First-principles data

In-Ga-Zn oxide (amorphous, 4:2:3 metal atomic ratio), Zn atom (bonded to 4 O at 1.87 to 2.05 Å), quenched, defect-free, sample ID 2 by HSE06 on r²SCAN geometries (remark: such values missed their lab check; a learned potential made the glass) => nuclear quadrupole coupling constant C_Q of ⁶⁷Zn 22.2 MHz
In-Ga-Zn oxide (amorphous, 5:1:3 metal atomic ratio), Zn atom (bonded to 4 O; 3.58 Å from the defect) at an O vacancy (charge 0; the missing O was bonded to 2 In, 1 Ga and 1 Zn; nearest metals Ga at 1.8 Å, In at 2.1 Å, In at 2.1 Å, Zn at 2.5 Å and Ga at 3.5 Å) by LAK on r²SCAN geometries (remark: such values missed their lab check; a learned potential made the glass) => nuclear quadrupole coupling constant C_Q of ⁶⁷Zn -25.4 MHz
amorphous InGaZnO4 quenched at 3 K/ps, Zn atom (bonded to 4 O at 1.91 to 2.10 Å), quenched, defect-free, sample ID 5 by HSE06 on r²SCAN geometries (remark: such values missed their lab check; a learned potential made the glass) => nuclear quadrupole coupling constant C_Q of ⁶⁷Zn -25.5 MHz
indium zinc oxide (amorphous, 1 In per 1 Zn), Zn atom (bonded to 5 O at 1.94 to 2.48 Å), quenched, defect-free, sample ID 4 by r2SCAN (remark: such values missed their lab check; a learned potential made the glass) => nuclear quadrupole coupling constant C_Q of ⁶⁷Zn 15.6 MHz, quadrupolar asymmetry parameter ηQ 0.63
indium zinc oxide (amorphous, 1 In per 2 Zn), Zn atom (bonded to 5 O at 1.96 to 2.21 Å), quenched, defect-free, sample ID 1 by HSE06 on r²SCAN geometries (remark: such values missed their lab check; a learned potential made the glass) => nuclear quadrupole coupling constant C_Q of ⁶⁷Zn 12.8 MHz
In-Ga-Zn oxide (amorphous, 1:1:4 metal atomic ratio), Zn atom (bonded to 4 O at 1.93 to 2.03 Å), quenched, defect-free, sample ID 4 by HSE06 on r²SCAN geometries (remark: such values missed their lab check; a learned potential made the glass) => nuclear quadrupole coupling constant C_Q of ⁶⁷Zn -13.6 MHz
In-Ga-Zn oxide (amorphous, 2:1:1 metal atomic ratio), Zn atom (bonded to 4 O; 3.69 Å from the defect) at interstitial H (charge -1; as H on metal; nearest metals In at 1.7 Å, Zn at 2.3 Å, Ga at 3.0 Å, In at 3.4 Å and In at 3.4 Å) by LAK on r²SCAN geometries (remark: such values missed their lab check; a learned potential made the glass; usually not the lowest form at this charge) => nuclear quadrupole coupling constant C_Q of ⁶⁷Zn -24.0 MHz
indium zinc oxide (amorphous, 1 In per 3 Zn), Zn atom (neighbours O at 1.96, 2.01 and 2.03 Å; H at 1.67 Å; nearest metal Zn at 2.83 Å; 1.67 Å from the defect) at an O vacancy holding one H (charge +1; as H on metal; the missing O was bonded to 1 In and 3 Zn; nearest metals Zn at 1.9 Å, Zn at 1.9 Å, Zn at 2.5 Å, In at 2.7 Å and In at 3.3 Å) by r2SCAN (remark: such values missed their lab check; a learned potential made the glass; the structure isn't a minimum in HSE06) => nuclear quadrupole coupling constant C_Q of ⁶⁷Zn 16.7 MHz, quadrupolar asymmetry parameter ηQ 0.56
In-Ga-Zn oxide (amorphous, 1:1:2 metal atomic ratio), Zn atom (bonded to 4 O; 2.40 Å from the defect) at an O vacancy (charge +2; the missing O was bonded to 1 In, 1 Ga and 2 Zn; nearest metals Zn at 2.4 Å, Zn at 2.4 Å, Ga at 2.6 Å, Zn at 3.3 Å and Ga at 3.4 Å) by LAK on r²SCAN geometries (remark: such values missed their lab check; a learned potential made the glass; includes a lasting rearrangement of the glass) => nuclear quadrupole coupling constant C_Q of ⁶⁷Zn 30.6 MHz
amorphous In-Ga-Zn oxide (In:Ga:Zn = 2:1:3), Zn atom (bonded to 4 O at 1.97 to 2.02 Å), defect-free, quenched sample 1 by LAK on r²SCAN geometries (remark: such values missed their lab check; a learned potential made the glass) => nuclear quadrupole coupling constant C_Q of ⁶⁷Zn 21.6 MHz
In-Ga-Zn oxide (amorphous, 1:2:1 metal atomic ratio), Zn atom (neighbours O at 1.87, 1.87 and 2.04 Å; nearest metal Ga at 3.18 Å; 2.24 Å from the defect) at an O vacancy (charge +2; the missing O was bonded to 1 Ga and 3 Zn; nearest metals Zn at 2.2 Å, Zn at 2.4 Å, Ga at 2.7 Å, Zn at 2.9 Å and In at 3.5 Å) by LAK on r²SCAN geometries (remark: such values missed their lab check; a learned potential made the glass) => nuclear quadrupole coupling constant C_Q of ⁶⁷Zn 46.9 MHz, quadrupolar asymmetry parameter ηQ 0.76
In-Ga-Zn oxide (amorphous, 10:1:1 metal atomic ratio), Zn atom (bonded to 4 O; 3.23 Å from the defect) at interstitial H (charge +1; as a hydroxyl; nearest metals In at 2.6 Å, In at 2.6 Å, Ga at 2.7 Å, In at 3.1 Å and Zn at 3.2 Å) by r2SCAN (remark: such values missed their lab check; a learned potential made the glass; the sign means little, as η is near 1) => nuclear quadrupole coupling constant C_Q of ⁶⁷Zn 16.8 MHz, quadrupolar asymmetry parameter ηQ 0.95
amorphous In-Zn oxide (In:Zn = 1:5), Zn atom (bonded to 4 O; 3.17 Å from the defect) at interstitial H (charge -1; as H on metal; nearest metals Zn at 1.6 Å, In at 2.1 Å, Zn at 2.6 Å, Zn at 3.2 Å and Zn at 3.2 Å) by HSE06 on r²SCAN geometries (remark: such values missed their lab check; a learned potential made the glass; usually not the lowest form at this charge) => nuclear quadrupole coupling constant C_Q of ⁶⁷Zn -23.9 MHz
In-Ga-Zn oxide (amorphous, 1:3:6 metal atomic ratio), Zn atom (bonded to 5 O at 1.96 to 2.19 Å), quenched, defect-free, sample ID 4 by r²SCAN with semicore states (remark: such values missed their lab check; a learned potential made the glass) => nuclear quadrupole coupling constant C_Q of ⁶⁷Zn 22.2 MHz
amorphous In-Ga-Zn oxide (In:Ga:Zn = 3:1:2), Zn atom (bonded to 5 O at 1.94 to 2.29 Å), defect-free, quenched sample 7 by r²SCAN with semicore states (remark: such values missed their lab check; a learned potential made the glass) => nuclear quadrupole coupling constant C_Q of ⁶⁷Zn 16.3 MHz
In-Ga-Zn oxide (amorphous, 1:3:2 metal atomic ratio), Zn atom (bonded to 4 O; 2.49 Å from the defect) at an O vacancy holding two H (charge +2; as one H on metal and a hydroxyl; the missing O was bonded to 2 Ga and 1 Zn; nearest metals Ga at 1.9 Å, Ga at 2.0 Å, Zn at 2.9 Å, Ga at 3.3 Å and Ga at 3.3 Å) by HSE06 on r²SCAN geometries (remark: such values missed their lab check; a learned potential made the glass; the sign means little, as η is near 1) => nuclear quadrupole coupling constant C_Q of ⁶⁷Zn -11.8 MHz
In-Ga-Zn oxide (amorphous, 2:1:2 metal atomic ratio), Zn atom (bonded to 4 O; 3.13 Å from the defect) at an O vacancy (charge +2; the missing O was bonded to 3 In; nearest metals In at 2.2 Å, In at 2.9 Å, In at 3.0 Å, Zn at 3.1 Å and Ga at 3.6 Å) by LAK on r²SCAN geometries (remark: such values missed their lab check; a learned potential made the glass) => nuclear quadrupole coupling constant C_Q of ⁶⁷Zn -39.7 MHz
gallium zinc oxide (amorphous, 1 Ga per 5 Zn), Zn atom (neighbours O at 1.96, 2.03, 2.04 and 2.07 Å; nearest metal Zn at 3.05 Å; 2.4 Å from the defect) at interstitial H (charge +1; as a hydroxyl; nearest metals Zn at 2.4 Å, Zn at 2.4 Å, Zn at 2.6 Å, Zn at 2.8 Å and Zn at 2.8 Å) by LAK on r²SCAN geometries (remark: such values missed their lab check; a learned potential made the glass; includes a lasting rearrangement of the glass) => nuclear quadrupole coupling constant C_Q of ⁶⁷Zn 19.0 MHz, quadrupolar asymmetry parameter ηQ 0.68
amorphous In-Ga-Zn oxide (In:Ga:Zn = 2:2:1), Zn atom (bonded to 4 O; 2.59 Å from the defect) at interstitial H (charge -1; as a hydroxyl; nearest metals Zn at 2.6 Å, In at 2.7 Å, In at 2.8 Å, In at 3.0 Å and Ga at 3.2 Å) by HSE06 on r²SCAN geometries (remark: such values missed their lab check; a learned potential made the glass; metals trap two of the electrons, and in HSE06 such forms are almost never as stable as charge +1; includes a lasting rearrangement of the glass) => nuclear quadrupole coupling constant C_Q of ⁶⁷Zn -28.6 MHz
amorphous In-Ga-Zn oxide (In:Ga:Zn = 3:1:1), Zn atom (bonded to 4 O; 3.78 Å from the defect) at interstitial H (charge -1; as a hydroxyl; nearest metals Zn at 2.3 Å, Zn at 2.4 Å, Ga at 2.5 Å, Ga at 2.6 Å and In at 2.6 Å) by LAK on r²SCAN geometries (remark: such values missed their lab check; a learned potential made the glass; it may ionize in a larger cell; metals trap two of the electrons, and in HSE06 such forms are almost never as stable as charge +1) => nuclear quadrupole coupling constant C_Q of ⁶⁷Zn 9.5 MHz
gallium zinc oxide (amorphous, 1 Ga per 1 Zn), Zn atom (bonded to 5 O at 1.94 to 2.33 Å), quenched, defect-free, sample ID 2 by r2SCAN (remark: such values missed their lab check; a learned potential made the glass) => nuclear quadrupole coupling constant C_Q of ⁶⁷Zn 34.7 MHz, quadrupolar asymmetry parameter ηQ 0.54
gallium zinc oxide (amorphous, 5 Ga per 1 Zn), Zn atom (bonded to 5 O; to 4 O without the defect; 2.72 Å from the defect) at interstitial H (charge -1; as a hydroxyl; nearest metals Ga at 2.6 Å, Zn at 2.7 Å, Ga at 3.1 Å, Ga at 3.2 Å and Ga at 3.3 Å) by r2SCAN (remark: such values missed their lab check; a learned potential made the glass; metals trap two of the electrons, and in HSE06 such forms are almost never as stable as charge +1; includes a lasting rearrangement of the glass) => nuclear quadrupole coupling constant C_Q of ⁶⁷Zn 15.5 MHz, quadrupolar asymmetry parameter ηQ 0.87